DFT results

According to GGA-PBEsol, orthorhombic ZrSe2(100) surface [Pca21, No. 29] (10.0 Å thick film) has a mean distance to the nearest neighbour of 2.575 Å, a distance between the film's outermost nuclei of 8.872 Å and a shortest distance between two atoms of 2.450 Å. At the GGA-PBEsol level, hexagonal MoPb2(0001) surface [P6222, No. 180] (10.1 Å thick film) shows a mean distance to the nearest neighbour of 2.830 Å, a distance between the film's outermost nuclei of 7.974 Å and a shortest distance between two atoms of 2.712 Å. According to GGA-PBE, trigonal CoNiAs2(11-20) surface [P-3m1, No. 164] (9.0 Å thick film) has a mean distance to the nearest neighbour of 2.332 Å, a distance between the film's outermost nuclei of 7.411 Å and a shortest distance between two atoms of 2.242 Å. At the GGA-PBEsol level, monoclinic ordered Sb2Se0.5Te2.5(010) surface [C2/m, No. 12] (4.2 Å thick film) shows a mean distance to the nearest neighbour of 2.720 Å, a distance between the film's outermost nuclei of 3.871 Å and a shortest distance between two atoms of 2.615 Å. According to GGA-PBEsol, cubic Ni2AuSn(110) surface [Fm-3m, No. 225] (4.3 Å thick film) has a mean distance to the nearest neighbour of 2.578 Å, a distance between the film's outermost nuclei of 2.589 Å and a shortest distance between two atoms of 2.572 Å. At the GGA-PBEsol level, cuprite-type Ag2O(111) surface (5.4 Å thick film) shows a mean distance to the nearest neighbour of 2.045 Å, a distance between the film's outermost nuclei of 4.171 Å and a shortest distance between two atoms of 2.017 Å. According to GGA-PBEsol, orthorhombic ScNbSi2(100) surface [Pmn21, No. 31] (5.5 Å thick film) has a mean distance to the nearest neighbour of 2.503 Å, a distance between the film's outermost nuclei of 3.901 Å and a shortest distance between two atoms of 2.385 Å. According to GGA-PBE, the (11-20) surface of NaBiTe2 [R-3m] (9.0 Å film) has a mean distance to the nearest neighbour of 2.987 Å, a distance between the film's outermost nuclei of 7.059 Å and a shortest distance between two atoms of 2.923 Å. According to r²SCAN, orthorhombic-II HfO2(001) surface (9.8 Å thick film) has a mean distance to the nearest neighbour of 2.041 Å, a distance between the film's outermost nuclei of 9.693 Å and a shortest distance between two atoms of 1.975 Å. According to GGA-PBE, cubic CsRbGeF6(110) surface [F-43m, No. 216] (9.5 Å thick film) has a mean distance to the nearest neighbour of 2.104 Å, a distance between the film's outermost nuclei of 8.700 Å and a shortest distance between two atoms of 1.817 Å. According to GGA-PBE, rhombohedral InBP2(11-20) surface [R3m, No. 160] (5.5 Å thick film) has a mean distance to the nearest neighbour of 2.087 Å, a distance between the film's outermost nuclei of 4.373 Å and a shortest distance between two atoms of 1.912 Å. According to GGA-PBEsol, a slab cut parallel to the (0001) plane of Fe (thickness ≈ 10 Å, Ni substituted for the outermost Fe) (remark: doubtful) has a mean distance to the nearest neighbour of 2.423 Å, a height between the outermost atoms of 7.910 Å and a distance from a replaced site to the nearest atom of the rest of the film of 2.430 Å.